Simulation summary

CF₃COOH on α-cristobalite SiO₂(101) with 4.9 single silanols per nm², undissociated, 0.61 molecules/nm² by r²SCAN+rVV10 -> minimum H···O distance of the O–H···O hydrogen bonds donated by the adsorbate 1.59 angstrom, largest-magnitude change in O-H bond length on adsorption (signed) 0.041 angstrom, largest-magnitude change in C-O bond length on adsorption (signed) -0.039 angstrom, largest-magnitude change in C-F bond length on adsorption (signed) 0.017 angstrom